Calculated properties

compound, case, functional, remark, result
amorphous Ga-Zn oxide (Ga:Zn = 5:1), "O vacancy holding one H (charge 0; as H on metal; the missing O was bonded to 3 Ga; nearest metals Ga at 1.8 Å, Ga at 1.9 Å, Ga at 2.3 Å, Ga at 2.9 Å and Ga at 3.3 Å)", LAK on r²SCAN geometries, not checked against measurements; a learned potential made the glass; this form is never the stable one in HSE06, "standard deviation of the whole ESR pattern from In, Ga and H hyperfine splittings 70.9 mT; standard deviation of the whole ESR pattern from In, Ga and H hyperfine splittings (without the nucleus that adds most) 23.8 mT; participation ratio of the spin (as a share of a cell of about 170 atoms) 0.043"
amorphous InGaZnO4, "O vacancy (charge +1; the missing O was bonded to 1 Ga and 3 Zn; nearest metals Ga at 1.6 Å, Zn at 2.0 Å, Zn at 2.7 Å, Zn at 2.8 Å and Ga at 3.6 Å)", r²SCAN, not checked against measurements; a learned potential made the glass; this form is never the stable one in HSE06, "standard deviation of the whole ESR pattern from In, Ga and H hyperfine splittings 77.7 mT; standard deviation of the whole ESR pattern from In, Ga and H hyperfine splittings (without the nucleus that adds most) 3.6 mT; participation ratio of the spin (as a share of a cell of about 170 atoms) 0.036"
"In-Ga-Zn oxide (amorphous, 1:2:1 metal atomic ratio)", "O vacancy (charge +1; the missing O was bonded to 2 Ga and 1 Zn; nearest metals Ga at 1.7 Å, Zn at 2.0 Å, Ga at 2.6 Å, Zn at 3.4 Å and Ga at 3.5 Å)", r²SCAN, not checked against measurements; a learned potential made the glass; this form is never the stable one in HSE06, "standard deviation of the whole ESR pattern from In, Ga and H hyperfine splittings 134.9 mT; standard deviation of the whole ESR pattern from In, Ga and H hyperfine splittings (without the nucleus that adds most) 7.5 mT; participation ratio of the spin (as a share of a cell of about 170 atoms) 0.022"
amorphous In-Ga-Zn oxide (In:Ga:Zn = 1:4:1), "O vacancy holding one H (charge 0; as H on metal; the missing O was bonded to 3 Ga; nearest metals Ga at 1.8 Å, Ga at 2.0 Å, Ga at 2.3 Å, In at 2.9 Å and Zn at 3.1 Å)", r²SCAN, not checked against measurements; a learned potential made the glass; the structure isn't a minimum in HSE06; this form is never the stable one in HSE06, "standard deviation of the whole ESR pattern from In, Ga and H hyperfine splittings 515.1 mT; standard deviation of the whole ESR pattern from In, Ga and H hyperfine splittings (without the nucleus that adds most) 13.7 mT; participation ratio of the spin (as a share of a cell of about 170 atoms) 0.039"
amorphous Ga-Zn oxide (Ga:Zn = 1:1), "O vacancy (charge +1; the missing O was bonded to 2 Ga and 2 Zn; nearest metals Ga at 1.7 Å, Zn at 2.0 Å, Ga at 2.5 Å, Zn at 2.7 Å and Zn at 2.9 Å)", HSE06 on r²SCAN geometries, not checked against measurements; a learned potential made the glass; this form is never the stable one in HSE06, "standard deviation of the whole ESR pattern from In, Ga and H hyperfine splittings 76.0 mT; standard deviation of the whole ESR pattern from In, Ga and H hyperfine splittings (without the nucleus that adds most) 4.4 mT; participation ratio of the spin (as a share of a cell of about 160 atoms) 0.036"
"In-Ga-Zn oxide (amorphous, 2:3:1 metal atomic ratio)", "O vacancy (charge +1; the missing O was bonded to 3 In; nearest metals In at 1.7 Å, In at 2.2 Å, In at 2.3 Å, Ga at 3.1 Å and Zn at 3.4 Å)", HSE06 on r²SCAN geometries, not checked against measurements; a learned potential made the glass; this form is never the stable one in HSE06, "standard deviation of the whole ESR pattern from In, Ga and H hyperfine splittings 310.0 mT; standard deviation of the whole ESR pattern from In, Ga and H hyperfine splittings (without the nucleus that adds most) 54.7 mT; participation ratio of the spin (as a share of a cell of about 170 atoms) 0.041"